Simulation summary

Within rev-vdW-DF2, a sheet of SnBr2 in P-3m1 (4 layers) is found to have an energy of cleavage of 0.2 J m-2.
A two-dimensional structure of ClSbSe in P3m1, No. 156 (1 ML) was studied in evGW0+BSE, where its E_b (lowest direct exciton) equals 0.658 eV and its E_opt (first bright exciton) equals 2.727 eV.
Sn_Bi in AuBi2Y in P4/mmm, No. 123 (on 1 of 16 sublattice sites) was studied in hybrid DFT (HSE06), where its ΔE_sub equals 0.0 eV.
Within DFT (r2SCAN), Ni_Ag (site 3 of 5) in Ag5In3 in P3m1, No. 156 (on 1 of 20 sublattice sites) is found to have a ΔE_sub of 1.2 eV.
In_Pd (site 1 of 3) in Co4Ni3Pd3 in P3m1, No. 156 (doped with 16.7% indium) was studied in DFT (r2SCAN), where its mean density of states in a window of roughly ±0.4 eV centred on E_F equals 0.975 states/eV per atom, its spin polarization ratio near the Fermi energy equals -69.31 %, its total magnetic moment per cell equals 21.39 μ_B and its highest spin magnetic moment among all atomic sites equals 2.147 μ_B.
A (001)-oriented surface of Hf6MnZn5 in Immm, No. 71 (thickness t = 20.5 Å) was studied in hybrid DFT (HSE06) (remark: doubtful: it includes the strain energy of another functional's geometry), where its surface energy γ equals 1.9 J m-2.
Within SevenNet-0 (machine-learned potential), Li_Ag in AgCu6 in I4/mmm, No. 139 (on 1 of 5 sublattice sites) is found to have a ΔE_sub of -1.0 eV.
The (11-20) surface of CsYbS2 in R-3m (5.9 Å film) was studied in SCAN+rVV10 (remark: 4f levels left out), where its electron affinity (EA) equals 1.9 eV.
Within BEEF-vdW, a (100)-oriented surface of KO6Ru2Sc in Imm2, No. 44 (thickness t = 8.4 Å) (remark: doubtful: it includes the strain energy of another functional's geometry) is found to have a surface energy γ of 1.0 J m-2.
Within r2SCAN-L, B6Nb2W in R-3m, No. 166 (remark: doubtful: it includes the strain energy of another functional's geometry) is found to have a mixing energy relative to NbB2 and WB2 in the P6/mmm structure of -7.454 meV/atom.
Sr_La^{×} in LaPSeSr in R3m, No. 160 (relative to the pure elements, supercell of 28 atoms) was studied in MACE-MPA-0 (machine-learned potential), where its ΔE_f equals 0.8 eV.
A two-dimensional structure of F3OV in P21/c, No. 14 (2L) was studied in HISS, where its electron affinity (EA) equals 5.7 eV.
Within SevenNet-l3i5 (machine-learned potential), a (110)-oriented surface of MgRhRuSi in F-43m, No. 216 (thickness t = 8.4 Å) is found to have a surface energy γ of 1.5 J m-2.
Zr_Ta in Ca2O7Ta2 in C2/m, No. 12 (on 1 of 6 sublattice sites) was studied in r2SCAN+D3(BJ)-ATM, where its computed largest eigenvalue gap in the neighborhood of the Fermi level equals 4.988 eV and its computed occupied-unoccupied gap equals 0.108 eV.
Within r2SCAN+SOC, Y_K (site 1 of 2) in K3O9PbTa2 in P-3m1, No. 164 (on 1 of 6 sublattice sites) is found to have a ΔE_sub of -7.6 eV.
The (010) surface of InSb3Se6 in P21/m (8.2 Å film) was studied in hybrid DFT (HSE06), where its computed smallest valence-to-conduction band gap at the same k-point equals 1.688 eV.